DFT results

Ca6GeO8 in Fm-3m was studied in r2SCAN, where its volume equals 13.8 A^3/atom. Within r2SCAN, the (102) surface of SrZnPF in P4/nmm is found to have a specific surface energy of 0.60 J/m2. Within HSE06, Mn3Sc2O6 in C2/m, #12 is found to have a maximum magnetic moment on an individual atom of 4.25 μ_B, a Js of 0.45 T and an energy gain of the FM state over the most stable alternative spin configuration of -55.7 meV per magnetic atom. Within HSE06, Mg3GeS4 in Cmmm is found to have a calculated Eg^dir of 2.79 eV and a bandgap calculated with spin–orbit coupling (SOC) of 2.27 eV. Ti3W3C5N in P63mc, #186 was studied in r2SCAN, where its magnetization M equals 0.00 μB per atom. ThCo3 in P63/mmc was studied in r2SCAN, where its volume equals 15.3 A^3/atom. The (001) face of Rb2VSe3 in C2/m, #12 was studied in r²SCAN+rVV10, where its specific surface energy equals 0.27 J/m2. The (01-12) surface of AlMoO3 in R-3 was studied in r²SCAN+U, where its specific surface energy equals 1.61 J/m2. Ga5AlSb5As in P3m1, #156 was studied in the study of doping limits (r²SCAN+rVV10, against HSE06's band edges), where its p-type pinning level E_pin − E_VBM equals -1.05 eV and its depth of the n-type pinning level below the bottom of the conduction band equals -0.37 eV. AlHfTaN4 in P21/c, #14 was studied in r2SCAN, where its magnetization M equals 0.00 μB per atom. Within r2SCAN, Mg16Ti15WO48 in P1 (no spin) is found to have a mass per unit volume of 4.18 g/cm3, a cohesive energy of 6.18 eV atom⁻¹ and a DOS at the Fermi level of 0.251 per eV per atom. Within r2SCAN, the (100) face of ordered Mg0.2Cd0.2Zn0.6O in Pna21, #33 (remark: on (100), with the saddle 1.08 eV below the gas) is found to have a kinetic barrier to dissociative adsorption of H2O gas with the r2SCAN meta-GGA of 0.00 eV. Within r2SCAN, TlGaF4 in I4/mcm, #140 is found to have an ε∞ (r2SCAN) of 2.82. NaTi2SnB3 in P-3m1, #164 was studied in r2SCAN, where its mass per unit volume equals 4.75 g/cm3, its decomposition energy ΔEd (compound minus competing phases) equals 96 meV per atom, its cohesive energy equals 5.34 eV atom⁻¹ and its DOS at the Fermi level equals 0.24 per eV per atom. Within HSE06, Zr2N2Te in Immm, #71 is found to have a calculated Eg of 1.07 eV. Within r2SCAN, Ni9Al6Si10 in R3m, #160 is found to have a shear modulus μ of 89 GPa and a tensile modulus of 227 GPa. The hydrogen interstitial in AsP in Pnnm, #58 was studied in r²SCAN+rVV10, against HSE06's band edges, where its defect formation energy of interstitial hydrogen in the +1 charge state for EF at the top of the valence band equals 0.67 eV. Si16C15N in Cm, #8 was studied in HSEsol, where its volume equals 10.2 A^3/atom. The (111) surface of Y4Ag2Sb in I-42d was studied in r²SCAN+rVV10, where its specific surface energy equals 1.22 J/m2. Within r2SCAN, the (02-1) face of Ba7Sr6Hg(O2)14 in P1, #1 is found to have a specific surface energy of 0.37 J/m2. LiCoP in P-62m, #189 (face: (0 0 1)) was studied in a learned potential, on slabs that it relaxed and DFT didn't, where its average surface energy of the equilibrium crystal shape from slabs relaxed with a machine-learned potential rather than DFT equals 1.50 J/m2, its percentage area of the dominant form in the equilibrium habit, from slabs optimised with a machine-learned interatomic potential and not DFT equals 48 %, its flatness of the Wulff construction from slabs optimized with a machine-learned interatomic potential and not with DFT equals 1.25, its Wulff shape elongation (MLIP-relaxed slabs, no DFT relaxation) equals 1, its ECS sphericity from MLFF-relaxed slabs without DFT relaxation equals 0.96 and its proportion of the equilibrium habit covered by {001} faces, based on MLP-relaxed slabs without DFT re-relaxation equals 1 %. Within r2SCAN, Sc2Zr4GaC4Br in P63/mmc, #194 is found to have a formation enthalpy of -1.03 eV atom⁻¹. A neutral nitrogen vacancy in Sr3Al2N4 in Pnna, #52 was studied in r2SCAN, where its change in net spin moment caused by a single vacancy equals 1 μ_B. BaTa7Ru4 in P4/nmm, #129 was studied in r2SCAN, where its formation enthalpy equals -0.17 eV atom⁻¹. TiMnSb in P4/nmm, #129 was studied in r2SCAN, where its magnetization M equals 0.00 μB per atom. Sr3Ag2As3 in Immm, #71 was studied in r2SCAN, where its bulk modulus K equals 50 GPa. The (201) surface of Zn(NO3)2 in Pa-3 was studied in r2SCAN, where its specific surface energy equals 0.23 J/m2. Measurements on Al2W3O12 (Pbcn) find a density of 5080 kg/m³. Within r2SCAN, Al2W3O12 in Pbcn is found to have a mass per unit volume of 5.06 g/cm3, a decomposition energy ΔEd (compound minus competing phases) of 12 meV per atom and a cohesive energy of 6.43 eV atom⁻¹. Within r2SCAN, the (100) surface of RhBiSb in P21/c is found to have a work function Φ of 4.46 eV. Ni2Pt7Zn7Ga2 in Cmmm, #65 was studied in r2SCAN, where its shear modulus μ equals 74 GPa and its tensile modulus equals 197 GPa. Within derived from HSE06, and from the study of self-trapping (r²SCAN, with the carrier's self-interaction removed), with any spin-orbit correction, Rb2CaSbO3F3 in R3m, #160 is found to have a calculated Eg (incl. any SOC shift) − small electron polaron level depth of 0.96 eV. Within r2SCAN, ScNi5 in F-43m, #216 is found to have a current spin polarisation (positive for majority spin) of 15 %, a smallest unscreened plasma frequency for any polarisation direction of 3.24 eV, a largest principal value of the plasma frequency tensor of 3.24 eV, a resistivity–mean free path product of 12.9 10⁻¹⁶ Ω m², a ρλ along the best axis of 12.9 10⁻¹⁶ Ω m² and a worst-axis ρλ product of 12.9 10⁻¹⁶ Ω m².